DFT results

Ba2PdPtGa6 (space group R-3m); DFT-r2SCAN; magnitude of e²qQ/h at the Pd site: 13.2 MHz; position of the highest-frequency peak in the palladium NQR spectrum: 3.96 MHz; EFG V<sub>zz</sub> (Pt): 1.78 ×10²¹ V/m²; asymmetry parameter of the electric field gradient at Pt: 0.00
calcium magnesium silicide (Ca<sub>2</sub>MgSi<sub>2</sub>) (space group P4/mbm, No. 127); DFT-r2SCAN; magnitude of e²qQ/h at the Mg site: 6.97 MHz; position of the highest-frequency peak in the magnesium NQR spectrum: 2.09 MHz